Calculated properties

Compound  Case  Functional  Remark  r(O–O) [angstrom]  Harmonic frequency of the defect's highest localized mode with the host clamped [cm-1]  Average net Bader charge on that O [e]
peroxide O-O dimer (self-trapped holes, defect charge +2) in amorphous In-Ga-O (1:2 In:Ga)  charge +2, as a peroxide ion, with O bonded to In at 2.22 Å, In at 2.32 Å, and O bonded to Ga at 2.13 Å, In at 2.15 Å, In at 2.53 Å  r²SCAN  a learned potential made the glass  1.474  883  -0.71
a-In-Ga-Zn-O (In:Ga:Zn = 2:1:2) containing an O_i defect  charge 0, as a peroxide ion, with O bonded to Zn at 1.99 Å, Zn at 1.99 Å, and O bonded to Zn at 1.96 Å, In at 2.24 Å  r²SCAN  a learned potential made the glass  1.485  870  -0.71
O interstitial in low-density amorphous InGaZnO4 (5.53 g/cm³)  charge 0, as a peroxide ion, with O bonded to Zn at 1.96 Å, In at 2.13 Å, and O bonded to In at 2.18 Å, In at 2.24 Å, In at 2.33 Å  r²SCAN  a learned potential made the glass  1.469  911  -0.71
a-In-Ga-Zn-O (In:Ga:Zn = 2:1:3) containing an O_i defect  charge 0, as a peroxide ion, with O bonded to Zn at 1.95 Å, Zn at 2.13 Å, In at 2.24 Å, and O bonded to Zn at 2.02 Å, Ga at 2.16 Å, Zn at 2.47 Å  r²SCAN  a learned potential made the glass  1.490  847  -0.72
an interstitial O2 molecule in amorphous In-Ga-Zn oxide (In:Ga:Zn = 2:3:1)  charge -1, as a superoxide ion, with O bonded to Ga at 2.14 Å, In at 2.53 Å, In at 2.55 Å, and O bonded to In at 2.35 Å, In at 2.62 Å  r²SCAN  a learned potential made the glass  1.345  1092  -0.45
interstitial molecular O2 in amorphous In-Ga-Zn-O with In:Ga:Zn of 1:2:1  net charge 0, triplet molecular O2, not bound to a metal through either O  r²SCAN  a learned potential made the glass  1.209  1551  -0.06
an interstitial O2 molecule in amorphous In-Ga-Zn oxide (In:Ga:Zn = 3:1:1)  charge -2, as a peroxide ion, with O bonded to In at 2.28 Å, In at 2.34 Å, and O bonded to In at 2.25 Å, In at 2.36 Å  r²SCAN  a learned potential made the glass  1.483  834  -0.71
peroxide O-O bond arising from self-trapping of holes (net charge +2) in the amorphous Ga2O3 network  charge +2, as a peroxide ion, with O bonded to Ga at 1.94 Å, and O bonded to Ga at 1.93 Å, Ga at 1.93 Å  r²SCAN  a learned potential made the glass  1.492  872  -0.71
O2 interstitial in amorphous Ga-Zn oxide with a cation ratio of Ga:Zn = 1:5  charge 0, as a triplet O2 molecule, with O bonded to Zn at 2.44 Å, and O bonded to Zn at 2.40 Å  r²SCAN  a learned potential made the glass  1.228  1414  -0.12
O interstitial in an amorphous In-Zn mixed oxide (In:Zn = 5:1 by moles of metal)  charge 0, as a peroxide ion, with O bonded to In at 2.13 Å, In at 2.21 Å, and O bonded to In at 2.14 Å, In at 2.33 Å, In at 2.63 Å  r²SCAN  a learned potential made the glass  1.484  867  -0.70
O2 interstitial in amorphous In-Zn oxide with a cation ratio of In:Zn = 1:2  charge 0, as a triplet O2 molecule, with O bonded to Zn at 2.17 Å, Zn at 2.43 Å, and O bonded to no metal  r²SCAN  a learned potential made the glass  1.227  1393  -0.12
an interstitial O2 molecule in amorphous In-Zn oxide (In:Zn = 1:3)  charge 0, as a triplet O2 molecule, with O bonded to Zn at 2.36 Å, and O bonded to Zn at 2.31 Å  r²SCAN  a learned potential made the glass  1.229  1377  -0.14
peroxide O-O dimer (self-trapped holes, defect charge +2) in amorphous Ga-Zn-O (1:2 Ga:Zn)  charge +2, as a peroxide ion, with O bonded to Zn at 2.03 Å, Zn at 2.04 Å, Zn at 2.19 Å, and O bonded to Zn at 2.03 Å, Zn at 2.04 Å  r²SCAN  a learned potential made the glass; the holes would rather be in the valence band  1.515  787  -0.69
a-In-Ga-Zn-O (In:Ga:Zn = 1:3:6) containing an O_i defect  charge 0, as a peroxide ion, with O bonded to Ga at 1.95 Å, Zn at 2.00 Å, Zn at 2.23 Å, and O bonded to In at 2.31 Å, In at 2.36 Å  r²SCAN  a learned potential made the glass  1.494  831  -0.72
interstitial molecular O2 in amorphous In-Ga-Zn-O with In:Ga:Zn of 4:1:1  charge 0, as a triplet O2 molecule, with O bonded to In at 2.49 Å, and O bonded to no metal  r²SCAN  a learned potential made the glass  1.222  1443  -0.12
interstitial O in amorphous In2O3  charge 0, as a peroxide ion, with O bonded to In at 2.13 Å, In at 2.32 Å, and O bonded to In at 2.18 Å, In at 2.20 Å, In at 2.47 Å  r²SCAN  a learned potential made the glass; the holes would rather be in the valence band  1.503  864  -0.72